[r²SCAN] AuLaGe2 (P21/m): calculated band gap = 0.00 eV
[PBEsol] C54 TiGe2 (Fddd), (001) surface, 4.4 Å film: calculated band gap = 0.00 eV; vs expt.: bulk TiGe2 (Fddd): band gap 0 eV (metallic, no gap)
[r²SCAN+D3(BJ)] Y2H2BrI3 (P3m1), neutral I vacancy (site 1 of 3), 32-atom cell, from the pure elements: formation energy = 3.49 eV
[vdW-DF-cx] hexagonal YH3O3 (P63/m), (0001) surface, 7.0 Å film (remark: doubtful: it includes the strain energy of another functional's geometry): surface energy = 0.88 J/m²